crystal, space group, theory, μ_0M [T]
Tl2Y2PaSe6, C2/m, r²SCAN+rVV10, 0.034